{"formula": "aqueous [HfCl3(OH)3]²⁻", "case": "octahedral, singlet", "xc": "B3LYP-D4/C-PCM with 12 explicit outer waters", "mean distance from hafnium to the coordinated chlorine atoms [angstrom]": 2.608, "mean Hf–O(hydroxido) bond length [angstrom]": 2.035, "number of hydrogen bonds accepted from the solute by outer-shell water molecules": 3, "number of hydrogen bonds accepted from outer-sphere water molecules": 8}
{"formula": "amorphous In-Ga oxide (In:Ga = 3:1)", "case": "O atom (bonded to 4 In; 2.86 Å from the defect) at interstitial H (charge +1; as a hydroxyl; nearest metals Ga at 2.3 Å, In at 2.6 Å, In at 2.8 Å, In at 3.0 Å and In at 3.0 Å)", "xc": "LAK on r2SCAN geometries", "remark": "such values missed their lab check; a learned potential made the glass", "nuclear quadrupole coupling constant C_Q of ¹⁷O [MHz]": 3.14}
{"formula": "a-HfO2 (6.7 OH/nm²)", "case": "HfCl4 adsorbed on a full inhibitor layer of butanethiol (bound by BuSH + OH* → C4H9S* + H2O; 3.3 per nm²), less one molecule per cell,, 1.19 nm² surface unit cell, gas-phase pressure of 10 Pa", "xc": "transition-state theory on ωB97M-V//r2SCAN+rVV10", "remark": "not checked against measurements; one patch of a glass that a learned potential made; with estimated vibrations", "common logarithm of the fraction of sites occupied by the intact molecule at equilibrium at 250 °C, disregarding reactions": 0.0}
{"formula": "gas-phase reaction Hf(MeCp)2(CH3)2 + cyclo[NHSiH2NHSiH2] → Hf(cyclo[NSiH2NHSiH2])(MeCp)2(CH3) + CH4", "case": "second reactant: a molecular model of a silazane ring of two Si; surface modeled: silicon nitride", "xc": "ωB97X-D3(BJ)", "remark": "a structure keeps a stray imaginary mode", "r(H-N) for the reacting bond of reactant 2 [angstrom]": 1.00, "Mayer bond index for the H-N bond that reacts in the second reactant": 0.96}
{"formula": "rearranged form of fluorinated rutile TiO2(110), with terminal F and bridging F, after replacing 5.2 O per nm² by 2 F each", "case": "reaction O(surface) + F2(g) → 2 F(surface) + 1/2 O2(g), 1.15 nm² surface cell", "xc": "HSE06//r2SCAN+rVV10", "remark": "not checked against measurements; a rebuilt layer, which a real surface needn't reach; sensitive to the slab's thickness", "mean energy of reaction for building up this coverage from zero [eV]": -4.06}
{"formula": "6-layer stack of BN in Ab Bc Ab Bc Ab Bc stacking", "case": "stacking listed bottom to top, anions in uppercase", "xc": "optB86b-vdW", "remark": "not checked against measurements", "difference in mean electrostatic potential at the atomic sites (layer 2 minus layer 1, counted from the bottom) [mV]": 157.0, "difference in mean electrostatic potential at the atomic sites (layer 3 minus layer 2, counted from the bottom) [mV]": -133.2, "difference in mean electrostatic potential at the atomic sites (layer 4 minus layer 3, counted from the bottom) [mV]": 134.6, "difference in mean electrostatic potential at the atomic sites (layer 5 minus layer 4, counted from the bottom) [mV]": -135.6, "difference in mean electrostatic potential at the atomic sites (layer 6 minus layer 5, counted from the bottom) [mV]": 112.5}
{"formula": "amorphous In-Ga-O with In:Ga = 1:2", "case": "48 Ga atoms, melt-quench model no. 1, without defects", "xc": "DFT-r2SCAN", "remark": "not checked against measurements; a learned potential made the glass", "average initial-state Ga 1s binding energy shift of the 18 atoms coordinated by 4 O, relative to the average over all Ga atoms [eV]": 0.12, "average initial-state Ga 1s binding energy shift of the 27 atoms coordinated by 5 O, relative to the average over all Ga atoms [eV]": -0.07, "average initial-state Ga 1s binding energy shift of the 3 atoms coordinated by 6 O, relative to the average over all Ga atoms [eV]": -0.07}
{"formula": "reaction TiCl4(g) + Si2Cl6(g) + 5 H2(g) → TiSi2(s) + 10 HCl(g)", "xc": "CCSD(T) with measured sublimation enthalpies and rev-vdW-DF2's formation energy of the solid", "reaction enthalpy at 298 K [eV]": 6.56}
{"formula": "gaseous GaH3(SMe2)", "case": "name: (dimethyl sulfide)trihydridogallium", "xc": "binary-encounter-Bethe (BEB) theory on Hartree-Fock orbitals with an ωB97M-V threshold", "remark": "not checked against measurements", "electron-impact TICS at 10 eV [Å²]": 0.0237, "electron-impact TICS at 12 eV [Å²]": 0.729, "electron-impact TICS at 15 eV [Å²]": 2.21, "electron-impact TICS at 20 eV [Å²]": 5.16, "electron-impact TICS at 30 eV [Å²]": 9.40, "electron-impact TICS at 50 eV [Å²]": 12.7}
{"formula": "gas-phase EI fragmentation pathway GeH2(SiH3) + e⁻ → GeH(SiH3) + H⁺ + 2e⁻", "xc": "CCSD(T)//ωB97X-D3(BJ)", "remark": "not checked against measurements", "thermodynamic threshold energy at 0 K [eV]": 16.18}
{"formula": "a-InGaZnO4 (cooling rate 270 K/ps)", "case": "O atom (neighbours Ga at 1.79 Å (which has 4 O), Zn at 1.93 Å (4 O), Zn at 1.99 Å (4 O); 2.6 Å from the defect) at interstitial H (charge -1; as H on metal; nearest metals Ga at 1.6 Å, Ga at 2.0 Å, In at 2.6 Å, Zn at 3.5 Å and Zn at 3.5 Å)", "xc": "DFT-r2SCAN", "remark": "not checked against measurements; a learned potential made the glass; usually not the lowest form at this charge; without the cell's charged background, about 0.2 eV higher per unit of positive charge; with the core hole its sign may differ", "initial-state O 1s binding energy relative to the average for oxygen in the defect-free film [eV]": -0.69, "ΔE_B(O 1s, initial state) with respect to the same site in the defect-free cell [eV]": -1.12}
{"formula": "isolated system of one neutral tin atom and one neutral osmium atom", "case": "putative electronic ground state", "xc": "scalar-relativistic r2SCAN", "energy difference ΔE between the second-lowest and lowest electronic configurations found at a separation of 2 Å [eV]": 0.13, "energy difference ΔE between the second-lowest and lowest electronic configurations found at a separation of 2.2 Å [eV]": 0.15}
{"formula": "interstitial H in amorphous In-Ga-Zn oxide (In:Ga:Zn = 4:1:1)", "case": "Fermi level at the conduction band minimum, against ½H2", "xc": "DD-PBE0", "remark": "a learned potential made the glass; not checked against measurements", "site-to-site standard deviation of the formation energy in charge state +1 [eV]": 0.18, "RMS deviation of the formation energy from its site average (q = -1, q = -1 limited to hydride configurations) [eV]": 0.29}
{"formula": "reaction Ti(C6H6)* → Ti(cyclo[CCHCHCHCHCH])* + H* on N/Ti-terminated TiN(100)", "xc": "harmonic transition-state theory on RPBE//rev-vdW-DF2", "decadic logarithm of the forward rate coefficient in s⁻¹ at 200 °C": -4.9, "decadic logarithm of the forward rate coefficient in s⁻¹ at 300 °C": -1.9, "decadic logarithm of the forward rate coefficient in s⁻¹ at 400 °C": 0.3, "log10 of the reverse rate constant in s⁻¹ at 300 °C, per site at unit coverages": 7.2}
{"formula": "electron-induced ion-pair dissociation of gaseous IrF3(NH2) into NH2⁺ and IrF3⁻", "xc": "CCSD(T)//ωB97X-D3(BJ)", "remark": "not checked against measurements; a ground state's spin is unsure", "thermodynamic threshold energy at 0 K [eV]": 11.22}
{"formula": "Si(001)-(2×1):H with non-rebonded SB steps", "case": "reaction SiH3(g) + H* → SiH4(g) (abstraction by a radical) at a surface Si atom at a step's edge, 4.73 nm² surface cell", "xc": "HSE06-D3(BJ)//r2SCAN+rVV10 with a CCSD(T) cluster correction", "remark": "r2SCAN+rVV10 missed its lab check on barriers; a barrierless path may exist", "transition state energy with respect to the isolated reactants [eV]": -0.11, "energy barrier of the reverse surface reaction, from adsorbed products [eV]": 0.73}
{"formula": "elementary step AlH(CH3)2* + * → AlH(CH3)* + CH3* on Al-terminated Al3Ti(110)", "xc": "harmonic transition-state theory on optB88-vdW//rev-vdW-DF2", "remark": "the same calculation in rev-vdW-DF2 missed its lab check on barriers; no saddle was found on the path", "decadic logarithm of the forward rate coefficient in s⁻¹ at 200 °C": 12.8, "decadic logarithm of the forward rate coefficient in s⁻¹ at 300 °C": 12.9, "decadic logarithm of the forward rate coefficient in s⁻¹ at 400 °C": 13.0, "log10 of the reverse rate constant in s⁻¹ at 300 °C, per site at unit coverages": 11.8, "log10 of the reactive sticking probability at 300 °C": 0.0}
{"formula": "wurtzite AlN", "sg": "P63mc", "case": "Al on N's site, charge -1, spin 1/2, about Cs symmetry, nucleus: Al with 4 Al at 2.25 to 2.27 Å, part of the defect and with the most spin", "xc": "DD-PBE0 on HSE06 geometries", "remark": "the isotropic part lacks core polarization", "isotropic hyperfine parameter a for ²⁷Al [MHz]": 7.68, "axial part b of the aluminum-27 hyperfine interaction (A∥ = A_iso + 2b) [MHz]": 60.4}
{"formula": "amorphous 3:2:1 indium-gallium-zinc oxide", "case": "Ga atom (bonded to 4 O; 3.39 Å from the defect) at an O vacancy (charge 0; the missing O was bonded to 2 In and 1 Ga; nearest metals In at 1.7 Å, In at 1.8 Å, Ga at 2.4 Å, In at 3.0 Å and Ga at 3.4 Å)", "xc": "HSE06 on r2SCAN geometries", "remark": "such values missed their lab check; a learned potential made the glass", "C_Q(⁷¹Ga) [MHz]": 15.7}
{"formula": "gas-phase negative ion formation via e⁻ + CHFClBr → CHFCl⁻ + Br", "xc": "B2GP-PLYP-D3(BJ)//ωB97X-D3(BJ)", "remark": "not checked against measurements", "thermodynamic threshold energy at 0 K [eV]": 1.62}
{"formula": "amorphous In-Ga-O with In:Ga = 2:1", "case": "O atom (bonded to 2 In and 1 Ga; 2.27 Å from the defect) at an O vacancy (charge +2; the missing O was bonded to 2 In and 1 Ga; nearest metals Ga at 1.8 Å, In at 2.5 Å, In at 2.6 Å, In at 2.9 Å and In at 3.4 Å)", "xc": "HSE06 on r2SCAN geometries", "remark": "such values missed their lab check; a learned potential made the glass; includes a lasting rearrangement of the glass", "nuclear quadrupole coupling constant C_Q of ¹⁷O [MHz]": 4.59}
{"formula": "reaction Ru(acac)2(CO)2* → Ru(acac)2(CO)* + CO* on Al-terminated RuAl(100)", "case": "acac: acetylacetonate", "xc": "harmonic transition-state theory on RPBE//rev-vdW-DF2", "remark": "the barrier may be far too high, as the path may not begin at the reactant's lowest pose", "decadic logarithm of the forward rate coefficient in s⁻¹ at 200 °C": -4.7, "decadic logarithm of the forward rate coefficient in s⁻¹ at 300 °C": -1.4, "decadic logarithm of the forward rate coefficient in s⁻¹ at 400 °C": 0.9, "log10 of the reverse rate constant in s⁻¹ at 300 °C, per site at unit coverages": -14.0, "log10 of the reactive sticking probability at 300 °C": -10.0}
{"formula": "a-SiO2/a-InGaZnO4 stack", "case": "mean line of the regular Zn atoms inside the amorphous InGaZnO4 in a stack", "xc": "PBEsol ΔSCF on HSE06 geometries", "remark": "one small model of the interface", "Zn 2p3/2 binding energy relative to the valence band maximum of amorphous InGaZnO4, calibrated to one measured peak [eV]": 1020.07}
{"formula": "gaseous WO2(OH)(OtBu)", "case": "name: (tert-butoxo)(hydroxo)dioxotungsten", "xc": "binary-encounter-Bethe (BEB) theory on Hartree-Fock orbitals with an ωB97M-V threshold", "remark": "not checked against measurements; Hartree-Fock's electronic state may differ from DFT's", "electron-impact TICS at 100 eV [Å²]": 19.0, "electron-impact TICS at 200 eV [Å²]": 16.0, "electron-impact TICS at 500 eV [Å²]": 9.80, "electron-impact TICS at 1000 eV [Å²]": 6.05}